At the PBEsol level, the (1 1 0) facet of RhIrFeSc [F-43m] (4.4 Å film) shows a net magnetic moment of 0.83 μB/atom.